DFT results

* Pt(111)/wz-Al0.67Sc0.33N(0001)/Pt(111) heterostructure under short-circuit conditions, 8 cation planes thick, ordered alloy with zigzag chains of the rarer cation, at +1% biaxial strain, fcc Pt strained to fit the film, abrupt single-domain model: RPBE on r2SCAN+rVV10 geometries (remark: the same calculation in r2SCAN+rVV10 missed its lab check; includes any change in the interface's bonding) Φn(P away from electrode) − Φn(P toward electrode) -0.19 eV
* amorphous In-Ga-Zn oxide (In:Ga:Zn = 10:1:1), O atom (bonded to 3 In at 2.04 to 2.16 Å), defect-free, quenched sample 3: LAK on r2SCAN geometries (remark: such values missed their lab check; a learned potential made the glass) ¹⁷O quadrupole coupling constant (C_Q) 4.09 MHz
* HfZrO4 (HZO) in Pc, Sc–H defect pair (Sc_{Hf}–H_{i}), polar orthorhombic phase, Hf and Zr in alternate (001) planes, charge +1, C1 symmetry, local vibrational mode: the 3rd highest of 3, a bend or wag of H across its bond to O: r²SCAN (remark: may lie within the host's longitudinal optical band) harmonic frequency ω 822 cm-1, harmonic wavenumber after ¹⁶O → ¹⁸O isotopic substitution of one oxygen atom 0.98 Å from the defect's hydrogen 820 cm-1
* SiMe2(NMe2)2 adsorbed on a free monolayer of WSe2, coverage 0.66 per nm², intact: RPBE-D3//r2SCAN+rVV10 (remark: not checked against measurements) adsorption energy (negative if bound) -0.64 eV